## S_O near the amorphous HfO₂/WS₂ monolayer heterointerface, 3.0 Å into the amorphous HfO2 from interface 1, at a site bonded to 3 Hf
HSE06+D3(BJ) results
remark: one site in one model; includes a wider rearrangement of the stack; not converged with the cell's size; this method missed its lab check
energy separation from the monolayer WS₂ VBM up to the (+4/0) transition level: 0.96 eV
E_C − ε(+4/0) for monolayer WS₂: 1.11 eV
E(+4/0) − E_V, with E_V of amorphous HfO₂: 2.24 eV
thermodynamic transition level (+4/0), energy below the conduction band minimum of amorphous HfO₂: 3.32 eV